First-principles data

When ScAl3N4 (Amm2) is calculated with r²SCAN, the lattice thermal conductivity in its best direction at 300 K by the Boltzmann equation in r2SCAN is 117.45 W/(m K).

When Sr₁₄Sn₃As₁₂ (R3) is calculated with r²SCAN, the lattice thermal conductivity in its best direction at 300 K by the Boltzmann equation in r2SCAN is 0.89 W/(m K).

When GeSb₂Te₄ (R3m) is calculated with r2SCAN+D4, the lattice thermal conductivity in its best direction at 300 K by the Boltzmann equation in r2SCAN is 1.78 W/(m K).

When CsGaSe₃ (P2₁/c) is calculated with r2SCAN+rVV10, the lattice thermal conductivity in its best direction at 300 K by the Boltzmann equation in r2SCAN is 0.47 W/(m K).

We ran r²SCAN on B3 MgS and found that its lattice thermal conductivity in its best direction at 300 K by the Boltzmann equation in r2SCAN is 43.24 W/(m K).

We ran r²SCAN on chalcopyrite NaPN₂ (I-42d) and found that its lattice thermal conductivity in its best direction at 300 K by the Boltzmann equation in r2SCAN is 18.50 W/(m K).

We ran r²SCAN on RbGeIO6 (P312) and found that its lattice thermal conductivity in its best direction at 300 K by the Boltzmann equation in r2SCAN is 8.60 W/(m K).

We ran r2SCAN+rVV10 on ZrSnO4 (P2/c) (temperature: 300) and found that its lattice thermal conductivity in its best direction at 300 K by the Boltzmann equation in r2SCAN is 13.55 W/(m K), its mean lattice thermal conductivity with one isotope of each element at 300 K by the Boltzmann equation in r2SCAN is 12.20 W/(m K), its share of the heat-carrying phonons' scattering that is by four-phonon collisions at 300 K by the Boltzmann equation in r2SCAN is 2.7 %, its free path beyond which half of the heat is carried at 300 K by the Boltzmann equation in r2SCAN is 43.5 nm, its lattice thermal conductivity along a at 300 K by the Boltzmann equation in r2SCAN is 13.49 W/(m K) and its lattice thermal conductivity along b at 300 K by the Boltzmann equation in r2SCAN is 9.63 W/(m K).

We ran r²SCAN on KTiPSe₅ (C2/m) and found that its lattice thermal conductivity in its best direction at 300 K by the Boltzmann equation in r2SCAN is 0.90 W/(m K).

We ran r²SCAN on ordered Hg₀.₂₅Zn₀.₇₅O (Pmn2₁) and found that its lattice thermal conductivity in its best direction at 300 K by the Boltzmann equation in r2SCAN is 5.41 W/(m K).

When Ba₄GeP₄ (P-43n) is calculated with r2SCAN+rVV10, the lattice thermal conductivity in its best direction at 300 K by the Boltzmann equation in r2SCAN is 2.38 W/(m K).

We ran r2SCAN+rVV10 on CaBi2Te4 (R-3m) and found that its lattice thermal conductivity in its best direction at 300 K by the Boltzmann equation in r2SCAN is 2.74 W/(m K).